Computed values

Calculations on Pd diffusion along the Σ7 (21-30)[0001] symmetric tilt grain boundary in hcp Ru with RPBE (remark: the same calculation in r2SCAN missed its lab check) yield an activation energy for migration of the Pd–vacancy pair on Ru sites along [0001] of 1.87 eV, an activation energy for migration of the Pd–vacancy pair on Ru sites along [4-510] of 2.56 eV and a migration activation energy E_m of interstitial(cy) Pd parallel to [0001] of 1.93 eV.